{"compound": "orthorhombic Pb2O3", "space_group": "Pnma", "method": "HSE06", "lattice constant a [Å]": 5.987, "lattice constant b [Å]": 8.438, "lattice constant c [Å]": 5.863, "density [g/cm³]": 10.37, "mean distance to the nearest neighbour [Å]": 2.217, "shortest distance between two atoms [Å]": 2.154, "measured": "Pb2O3 (P21/c): density 10.05 g/cm³ (298 K)"}
{"compound": "ThOsSi3", "space_group": "I4mm", "system": "Ge substituting for Si (5-fold site), 6.67% Ge", "method": "r²SCAN", "lattice constant a [Å]": 4.251, "lattice constant c [Å]": 9.970, "mean distance from the doped site to its 5 nearest neighbours [Å]": 2.646, "change in volume per atom [%]": 0.612}
{"compound": "Cr3Ir", "space_group": "Pm-3n", "system": "W substituting for Ir, 1 in 8", "method": "r²SCAN", "lattice constant a [Å]": 4.619, "mean distance from the doped site to its 12 nearest neighbours [Å]": 2.592, "change in volume per atom [%]": 0.510}
{"compound": "monoclinic ZnBF5", "space_group": "C2/c", "method": "HSE06", "lattice constant a [Å]": 7.041, "lattice constant b [Å]": 8.195, "lattice constant c [Å]": 7.124}
{"compound": "Sr3Au2", "space_group": "R-3", "system": "In substituting for Au, 1 in 12", "method": "r²SCAN", "lattice constant a [Å]": 9.712, "lattice constant c [Å]": 18.56, "mean distance from the doped site to its 9 nearest neighbours [Å]": 3.384, "change in volume per atom [%]": 1.562}
{"compound": "monoclinic Sb2Se2Te", "space_group": "Cm", "method": "HSE06+D3", "lattice constant a [Å]": 7.090, "lattice constant b [Å]": 4.093, "lattice constant c [Å]": 10.15, "density [g/cm³]": 6.136, "mean distance to the nearest neighbour [Å]": 2.889, "mean distance from Te to its 3 nearest neighbours [Å]": 2.942}
{"compound": "tetragonal GaAgS2", "system": "Ge-for-Ag substitution, sublattice concentration 1/8", "method": "r²SCAN", "lattice constant a [Å]": 5.857, "lattice constant c [Å]": 10.16, "mean distance from the doped site to its 4 nearest neighbours [Å]": 2.611, "change in volume per atom [%]": 1.358}
{"compound": "Mn5Si3-type Zr5Si3", "system": "Nb-for-Zr substitution (8-fold site), sublattice concentration 1/20", "method": "r²SCAN", "lattice constant a [Å]": 7.975, "lattice constant c [Å]": 5.552, "mean distance from the doped site to its 8 nearest neighbours [Å]": 2.777, "change in volume per atom [%]": -0.871}